compound & system & method & remark & result \\
\hline
interfacial Re at coincident Mo(110)/w-AlN(000-1) (N-terminated) & substituting on the most open Mo site, one solute atom per 0.84 nm², matched at 6:5 surface cells, rotated by 19.5°, AlN strained by 1.4% and -0.6% & DFT (r2SCAN) & not checked against measurements; an idealized interface, with no sites tried inside the AlN & segregation energy from a substitutional site in bulk Mo (negative if bound) -0.06 eV \\
bare Cu(111) surface & band of the antisymmetric deformation of CH3 bonded to N (the lower in wavenumber of 2 such; one mode per cell) at the reacting site after the step SiMe3(NMe2) → SiMe3* + NMe2*, 0.9 nm² cell & rev-vdW-DF2 & such values missed their lab check in r2SCAN+rVV10; the product may have lower forms & harmonic wavenumber 1369 cm-1 \\